[TASK] oxygen vacancy with incorporated nitrogen near the interface between amorphous HfO₂ and the amorphous SiO₂ beneath it, in the amorphous HfO₂, 2.7 Å away from interface 1 (remark: one site in one model; the glass itself may hold the carrier; includes a wider rearrangement of the stack; the same calculation in HSE06 missed its lab check): Fermi level above the amorphous HfO₂ VBM at which charge states +3 and +1 have equal formation energy = 0.68 eV
[r²SCAN] missing O atom with 2 H atoms added, near the boundary of amorphous HfO₂ on amorphous Al₂O₃, in the amorphous Al₂O₃, 0.1 Å away from interface 1 (remark: one site in one model; the passivant doesn't stay bonded at the defect; the defect moves or rebonds away from this site; a nearby site is lower; a lower state of another sort isn't counted; its depth differs with its charge; the same calculation in HSE06 missed its lab check): Fermi level above the amorphous HfO₂ VBM at which charge states +4 and +2 have equal formation energy = 2.48 eV
[HSE06+D3(BJ)] H_i near the a-HfO₂/1L-WS₂ interface, 0.4 Å into monolayer WS₂ from interface 2, bonded to 1 O in charge state +1 and to 1 Hf in charge state -1 (remark: one site in one model; one charge is only metastable; this method missed its lab check): Fermi level above the amorphous HfO₂ VBM at which charge states +1 and -1 have equal formation energy = 4.14 eV, E_CBM(a-HfO₂) − ε(+1/-1) = 1.42 eV
[HSE06] interstitial O near the a-HfO₂/a-In₂O₃ interface, at a depth of 2.3 Å in amorphous In₂O₃ from interface 2, bonded to 1 In + 1 O for q = +2 and to 3 In for q = -2 (remark: one site in one model; the glass itself may hold the carrier; not converged with the cell's size; this method missed its lab check): Fermi level above the amorphous HfO₂ VBM at which charge states +1 and 0 have equal formation energy = 1.44 eV, E_CBM(a-HfO₂) − ε(+1/0) = 4.11 eV
[HSE06] nitrogen vacancy (V_N) in the vicinity of the HfO₂/GaN(0001) interface, in GaN, 6.2 Å from interface 2 (GaN (000-1), N face, against HfO₂), 4 Ga neighbours (remark: one site in one model; this method missed its lab check): Fermi level above the amorphous HfO₂ VBM at which charge states +1 and 0 have equal formation energy = 3.70 eV, E_CBM(a-HfO₂) − ε(+1/0) = 1.85 eV, thermodynamic charge-state transition energy (0/-1) from the valence band top of GaN = 3.09 eV, CTL (0/-1) depth below the GaN CBM = 0.12 eV, Fermi level above the amorphous HfO₂ VBM at which charge states 0 and -1 have equal formation energy = 3.71 eV, E_CBM(a-HfO₂) − ε(0/-1) = 1.84 eV